DFT results

## CuIn8Sr2 in P4/mmm, tetragonal
r2SCAN results
average Bader charge of Sr: 1.24 e
average Bader charge of Cu: -0.39 e
average Bader charge of In: -0.26 e

## NaTe6 in C2/c, monoclinic
r²SCAN+rVV10 results
average Bader charge of Na: 0.87 e
average Bader charge of Te: -0.14 e

## AuCsS3Sn in C2/m, monoclinic
r²SCAN+rVV10 results
average Bader charge of Cs: 0.84 e
average Bader charge of Au: 0.01 e
average Bader charge of Sn: 1.56 e
average Bader charge of S: -0.81 e

## GaRu6Ti5 in Immm, orthorhombic
r2SCAN results
average Bader charge of Ti: 1.46 e
average Bader charge of Ru: -1.26 e
average Bader charge of Ga: 0.27 e

## BiClO2Sr in Cmcm, orthorhombic
r2SCAN results
average Bader charge of Sr: 1.64 e
average Bader charge of Bi: 1.81 e
average Bader charge of O: -1.30 e
average Bader charge of Cl: -0.84 e

## CrVW in I4mm, tetragonal
r2SCAN results
average Bader charge of V: 0.68 e
average Bader charge of W: -0.64 e
average Bader charge of Cr: -0.04 e

## Cu2MgSrZn in Imm2, orthorhombic
r2SCAN results
average Bader charge of Sr: 1.33 e
average Bader charge of Mg: 1.40 e
average Bader charge of Cu: -0.91 e
average Bader charge of Zn: -0.91 e

## La3Pt4Sn4 in Immm, orthorhombic
r2SCAN results
average Bader charge of La: 1.55 e
average Bader charge of Pt: -1.48 e
average Bader charge of Sn: 0.32 e

## CoMg6Te2 in P-62m, hexagonal
r2SCAN results
average Bader charge of Mg: 1.46 e
average Bader charge of Co: -4.90 e
average Bader charge of Te: -1.93 e

## BaMnSnF6 in P3
r²SCAN+U results
average Bader charge of Ba: 1.74 e
average Bader charge of Mn: 1.63 e
average Bader charge of Sn: 1.61 e
average Bader charge of F: -0.83 e

## C7H2AgI3O2 in P21/c, monoclinic
r²SCAN+rVV10 results
average Bader charge of Ag: 0.61 e
average Bader charge of H: 0.09 e
average Bader charge of C: 0.17 e
average Bader charge of O: -1.23 e
average Bader charge of I: 0.17 e

## AgCa2Sn5 in I-42m, tetragonal
r2SCAN results
average Bader charge of Ca: 1.35 e
average Bader charge of Ag: -0.46 e
average Bader charge of Sn: -0.45 e

## Mg2Mn3O8 in R3m
r²SCAN+U results
average Bader charge of Mg: 1.75 e
average Bader charge of Mn: 1.99 e
average Bader charge of O: -1.18 e

## AsS2 in C2, monoclinic
r²SCAN+rVV10 results
average Bader charge of As: 0.88 e
average Bader charge of S: -0.44 e

## Al2Au2Ba in I4/mmm, tetragonal
r2SCAN results
average Bader charge of Ba: 1.32 e
average Bader charge of Au: -2.25 e
average Bader charge of Al: 1.59 e

## AuGa2RhSr in P4/nmm, tetragonal
r2SCAN results
average Bader charge of Sr: 1.43 e
average Bader charge of Rh: -0.81 e
average Bader charge of Au: -1.23 e
average Bader charge of Ga: 0.31 e

## Cl5Ta in C2/m, monoclinic
r²SCAN+rVV10 results
average Bader charge of Ta: 2.58 e
average Bader charge of Cl: -0.52 e

## CrPuS3 in Pnma, orthorhombic
r2SCAN results
average Bader charge of Cr: 1.39 e
average Bader charge of Pu: 1.82 e
average Bader charge of S: -1.07 e

## O5Sc2Se in P21/c, monoclinic
r2SCAN results
average Bader charge of Sc: 2.12 e
average Bader charge of Se: 2.13 e
average Bader charge of O: -1.27 e

## gadolinium orthoferrite (FeGdO3)
r²SCAN+U results
average Bader charge of Gd: 2.16 e
average Bader charge of Fe: 1.89 e
average Bader charge of O: -1.35 e

## C17H16ClNO in P21, monoclinic
r²SCAN+rVV10 results
average Bader charge of C: 0.09 e
average Bader charge of H: 0.08 e
average Bader charge of O: -1.26 e
average Bader charge of N: -1.30 e
average Bader charge of Cl: -0.26 e

## Ca3In4La in R-3m, rhombohedral
r2SCAN results
average Bader charge of Ca: 1.31 e
average Bader charge of La: 1.21 e
average Bader charge of In: -1.29 e

## GeHPt2Pu in Cmcm, orthorhombic
r2SCAN results
average Bader charge of Pu: 1.56 e
average Bader charge of Pt: -0.87 e
average Bader charge of Ge: 0.33 e
average Bader charge of H: -0.16 e

## As4MnSr4 in P42/nmc, tetragonal
r²SCAN+rVV10 results
average Bader charge of Sr: 1.42 e
average Bader charge of Mn: 0.67 e
average Bader charge of As: -1.59 e

## B4ErMo in Pbam, orthorhombic
r2SCAN results
average Bader charge of Er: 1.70 e
average Bader charge of Mo: 0.74 e
average Bader charge of B: -0.61 e

## Al4Ba3Zn2 in C2/m, monoclinic
r2SCAN results
average Bader charge of Ba: 1.14 e
average Bader charge of Zn: -1.15 e
average Bader charge of Al: -0.28 e

## Pd5Pt6W in Immm, orthorhombic
r2SCAN results
average Bader charge of W: 1.46 e
average Bader charge of Pd: 0.05 e
average Bader charge of Pt: -0.28 e

## Al6Mn6Zr in Imm2, orthorhombic
r2SCAN results
average Bader charge of Zr: 1.42 e
average Bader charge of Mn: -0.68 e
average Bader charge of Al: 0.45 e

## Ta6Ti2W in P-3m1, trigonal
r2SCAN results
average Bader charge of Ti: 1.00 e
average Bader charge of Ta: -0.18 e
average Bader charge of W: -0.94 e

## Ca2MgO7Si2 in P21/c, monoclinic
r2SCAN results
average Bader charge of Ca: 1.65 e
average Bader charge of Mg: 1.75 e
average Bader charge of Si: 3.30 e
average Bader charge of O: -1.66 e

## CrPo2 in Pnnm, orthorhombic
r²SCAN+rVV10 results
average Bader charge of Cr: 0.82 e
average Bader charge of Po: -0.41 e

## AgOs2F12 in P-1
r²SCAN+rVV10 results
average Bader charge of Ag: 1.10 e
average Bader charge of Os: 2.83 e
average Bader charge of F: -0.56 e